{"compound": "Al2 Ba3 Te6", "space_group": "No. 15", "method": "r2SCAN+rVV10", "density [g/cm^3]": 5.04, "energy relative to the most stable decomposition products [meV/atom]": 28, "cohesive energy of the solid [eV per atom]": 4.07}
{"compound": "matlockite-type SrBrF", "space_group": "P4/nmm", "method": "r2SCAN", "density [g/cm^3]": 4.70, "energy relative to the most stable decomposition products [meV/atom]": -60, "cohesive energy of the solid [eV per atom]": 4.72}
{"compound": "rock-salt cadmium(II) telluride", "experiment": "CdTe (F-43m): density = 5.9 g/cm³ (298 K), cohesive energy = 97 kcal/mol", "method": "r2SCAN+rVV10", "density [g/cm^3]": 7.22, "energy relative to the most stable decomposition products [meV/atom]": 119, "cohesive energy of the solid [eV per atom]": 2.31, "density of states at the Fermi energy [per eV per atom]": 0.42}
{"compound": "Br2 H12 Mg1 Sr6", "space_group": "No. 147", "method": "r2SCAN", "density [g/cm^3]": 3.64, "energy relative to the most stable decomposition products [meV/atom]": 7, "cohesive energy of the solid [eV per atom]": 2.93}
{"compound": "SnNbSe2", "space_group": "P-6m2", "method": "r2SCAN+rVV10", "density [g/cm^3]": 6.56, "energy relative to the most stable decomposition products [meV/atom]": 6, "cohesive energy of the solid [eV per atom]": 4.69, "density of states at the Fermi energy [per eV per atom]": 0.30}
{"compound": "Ca3ErGa2", "space_group": "Pmn21", "method": "r2SCAN", "density [g/cm^3]": 4.30, "energy relative to the most stable decomposition products [meV/atom]": 40, "density of states at the Fermi energy [per eV per atom]": 0.76}
{"compound": "W4CrSiB2", "space_group": "I4/mcm", "method": "r2SCAN", "density [g/cm^3]": 14.37, "energy relative to the most stable decomposition products [meV/atom]": -33, "cohesive energy of the solid [eV per atom]": 6.88, "density of states at the Fermi energy [per eV per atom]": 0.49}
{"compound": "Cl2 Na2 O4", "space_group": "No. 129", "experiment": "Cl2 Na2 O4 (C2/c): density = 2.5 g/cm³", "method": "r2SCAN", "density [g/cm^3]": 2.34, "energy relative to the most stable decomposition products [meV/atom]": 87, "cohesive energy of the solid [eV per atom]": 2.99}
{"compound": "Ca3 Zn1", "space_group": "No. 63", "experiment": "density = 2.2 g/cm³ (Re3B type, X-ray density, X-ray diffraction)", "method": "r2SCAN", "density [g/cm^3]": 2.24}
{"compound": "TaSeS", "space_group": "P3m1", "method": "LDA", "density [g/cm^3]": 8.49, "density of states at the Fermi energy [per eV per atom]": 0.59}
{"compound": "F24 Ge2 Sn4 Ti3", "space_group": "No. 5", "method": "rev-vdW-DF2", "density [g/cm^3]": 4.07, "energy relative to the most stable decomposition products [meV/atom]": 0}
{"compound": "Ni3P", "space_group": "R3", "experiment": "Ni3P (I-4): density = 7.66 g/cm³ (X-ray)", "method": "r2SCAN", "density [g/cm^3]": 7.97, "cohesive energy of the solid [eV per atom]": 4.66, "density of states at the Fermi energy [per eV per atom]": 0.482}